In$_3$VO$_7$ in R3m, rhombohedral by SCAN+rVV10 (remark: doubtful: it includes the strain energy of another functional's geometry) => formation energy from the elements -2.07 eV per atom
Fe$_6$Al$_2$O in Fm$\bar{3}$m, cubic, 120-degree spin ordering by AM05 => largest atomic spin magnetic moment 0.918 μB, ΔE vs. the FM-start solution 33.17 meV per Fe atom
Ge$_6$SnSSe$_6$ in R3m, rhombohedral by DFT-PBEsol => crystal density 5.694 g/cm³, average nearest-neighbor distance 2.682 angstrom, cell length a 3.930 angstrom, c-axis lattice parameter 69.35 angstrom, avg. NN distance at the Ge site (6 neighbors) 2.789 angstrom
C$_{16}$H$_{11}$IO in P1, triclinic, at p = 2 GPa by rVV10 => V/N 9.6 A^3/atom
Ag2CdSnSe4 in Ama2 by DFT-HSE06 (remark: doubtful: it includes the strain energy of another functional's geometry) => formation energy from the elements -0.34 eV per atom [lab value: Ag2CdSnSe4 (orthorhombic, Cmc21): formation enthalpy -300.8 kJ/mol (298 K, EMF)]
BaZnMnO$_4$ in Fmm2, orthorhombic by DFT-HSE06 => largest atomic spin magnetic moment 2.879 μB
LaYAl$_2$O$_6$ in Pmma, orthorhombic, Pmma-type order, 33% pairs of dissimilar atoms by DFT (LDA) (remark: doubtful: it includes the strain energy of another functional's geometry) => configurational energy (Imm2 ordering taken as zero) 0.606 meV/atom
Pb$_2$V$_3$O$_8$ in C2/m, monoclinic by DFT-r2SCAN => largest atomic spin magnetic moment 1.072 μB
Ca$_2$CrO$_3$Cl in P4/nmm, tetragonal by HSE12 => harmonic average of the effective mass of holes over crystal directions 1.304 m_e, largest atomic spin magnetic moment 2.513 μB
K$_2$TeF$_2$Cl$_4$ in I4/mmm, tetragonal by DFT-HSE06 => computed lowest direct bandgap 3.841 eV, harmonic average of the effective mass of holes over crystal directions 1.618 m_e
Fr2AgBr6 in Fm-3m by PET-MAD-S 1.6 (machine-learned potential) => lowest zone-centre optic mode frequency (negative when imaginary) 15.11 cm⁻¹
Sc$_2$Pd$_3$Au$_4$ in C2/m, monoclinic by PET-MAD-S 1.6 (machine-learned potential) => V/N 17.0 A^3/atom